Simulation summary

With HSE06, we obtain for a complex of substitutional magnesium and substitutional nitrogen in diamond (C) (charge +1, spin 1, about C3v symmetry, nucleus: C with 4 C at 1.52 to 1.55 Å, 2.31 Å from the atom with the most spin, mean of 3 alike) an isotropic HFCC for ¹³C of 12.6 MHz, a dipolar ¹³C hyperfine coupling constant T (A∥ = a<sub>iso</sub> + 2T) of 2.51 MHz, a ∫(ρ↑ − ρ↓) dV over the atom's Voronoi cell of 0.036 electrons, an integrated s spin density inside the atomic PAW sphere of 0.004 electrons and an atomic p spin population ρ<sub>p</sub> (PAW sphere) of 0.024 electrons.
Calculations on a complex of a carbon antisite on the silicon site and a carbon interstitial in 4H-SiC (4H polytype, charge +1, spin 1/2, on the quasi-cubic site of Si, about Cs symmetry, nucleus: C with 3 C at 1.40 to 1.47 Å, part of the defect, 1.4 Å from the atom with the most spin) with DD-PBE0 on HSE06 geometries yield an isotropic HFCC for ¹³C of -19.7 MHz, a dipolar ¹³C hyperfine coupling constant T (A∥ = a<sub>iso</sub> + 2T) of -1.46 MHz and a ∫(ρ↑ − ρ↓) dV over the atom's Voronoi cell of -0.002 electrons.